Tl2GeTeO6 in R3 | r2SCAN+rVV10 | mh* (ab plane): 0.82 m_e | hole effective mass along the c axis: 0.41 m_e
triclinic C20H19NO4S in P1 | r2SCAN+rVV10 | valence-band hole effective mass at an angle of 3° to a: 2.9 m_e | hole mass along the b-axis: 7.4 m_e
rhombohedral calcium hafnate (CaHfO3) in R-3c | r²SCAN | mh* (ab plane): 1.5 m_e | hole effective mass along the c axis: 0.63 m_e
monoclinic Zn2SnTa2O8 in C2/c | r²SCAN | hole band mass in a direction inclined at 16° to [001]: 3.0 m_e | m* of holes at 16° from the normal to (100): 6.8 m_e | hole mass along the b-axis: 14 m_e
monoclinic SnGe2Se3 in P21/m | r2SCAN+rVV10 | valence-band hole effective mass at an angle of 4° to a: 0.83 m_e | hole effective mass perpendicular to that direction: 0.16 m_e
C10H18Cl2N2O4Zn in C2/c | r2SCAN+rVV10 | hole mass along the b-axis: 1.2 m_e | hole effective mass along the c axis: 13 m_e
monoclinic AgTeS2O8 in C2/m | r2SCAN+rVV10 | hole effective mass at 8° from [101]: 1.5 m_e | hole effective mass at 2° from [10−1]: 5.8 m_e | hole mass along the b-axis: 7.5 m_e
rhombohedral Au3SbS3 in R3c | r²SCAN | mh* (ab plane): 0.84 m_e | hole effective mass along the c axis: 0.75 m_e
tetragonal Na2NpBr6 in P42/mnm | r2SCAN+rVV10 | hole effective mass along the c axis: 16 m_e
monoclinic Rb3LaEr2Te6 in C2/m | r2SCAN+rVV10 | a-axis hole effective mass: 0.43 m_e | hole mass along the b-axis: 0.44 m_e | mh* (⊥ ab plane): 2.8 m_e
trigonal K3As2Br9 in P-3m1 | r2SCAN+rVV10 | mh* (ab plane): 2.3 m_e | hole effective mass along the c axis: 0.48 m_e
C18H14N2O in C2/c | r2SCAN+rVV10 | mh* (⊥ ab plane): 6.2 m_e | a-axis hole effective mass: 29 m_e | hole mass along the b-axis: 31 m_e
tetragonal ZnInAlSe4 in I-4 | r2SCAN+rVV10 | mh* (ab plane): 0.87 m_e | hole effective mass along the c axis: 0.88 m_e
LiRuF5 in C2/c | r²SCAN | hole effective mass along the c axis: 3.2 m_e | hole mass along the b-axis: 34 m_e
rhombohedral germanium selenide (GeSe) in R-3m | r2SCAN+rVV10 | mh* (ab plane): 0.63 m_e | hole effective mass along the c axis: 0.38 m_e
orthorhombic BaNiSc2S4 in Cmcm | r²SCAN | a-axis hole effective mass: 0.55 m_e | hole effective mass along the c axis: 1.1 m_e | hole mass along the b-axis: 3.6 m_e
monoclinic ordered CsNa0.5Li1.5As in Pm | r2SCAN+rVV10 | hole mass along the b-axis: 0.30 m_e | hole effective mass along the c axis: 1.4 m_e | a-axis hole effective mass: 49 m_e
KNaTeBr6 in P312 | r2SCAN+rVV10 | mh* (ab plane): 9.3 m_e | hole effective mass along the c axis: 2.8 m_e
monoclinic RaCo2(PO4)2·H2O in C2 | r2SCAN+U | hole mass along the b-axis: 9.3 m_e | effective hole mass mh along the reciprocal axis a*: 28 m_e
monoclinic DyMoO4F in P21/c | r²SCAN | hole effective mass at 20° from [101]: 2.2 m_e | hole mass along the b-axis: 2.8 m_e | hole effective mass at 5° from [10−1]: 24 m_e
orthorhombic CsNa5Se3 in Cmcm | r2SCAN+rVV10 | hole mass along the b-axis: 0.95 m_e | a-axis hole effective mass: 5.1 m_e | hole effective mass along the c axis: 16 m_e
monoclinic Na2S4O6·2H2O in C2 | r²SCAN | hole effective mass along the c axis: 0.88 m_e | hole mass along the b-axis: 26 m_e
orthorhombic nickel phosphate (Ni3(PO4)2) in Cmce | r2SCAN+U | a-axis hole effective mass: 2.2 m_e | hole effective mass along the c axis: 5.5 m_e | hole mass along the b-axis: 13 m_e
36H-silicon carbide | r²SCAN | mh* (ab plane): 1.2 m_e | hole effective mass along the c axis: 6.3 m_e; vs experimental value: SiC (4H, P63mc): hole mass = 1.75 m_e (along c, 298 K); SiC (6H, P63mc): hole mass = 0.66 m_e (in the basal plane)